- oxygen at the Σ3 (111)[11̄0] symmetric tilt grain boundary in fcc copper, most energetically favourable interstice, solute density of one atom per 0.66 nm²: DFT-r2SCAN (remark: this method missed its lab check) segregation energy with respect to the interstitial solute in bulk Cu (negative if bound) -0.09 eV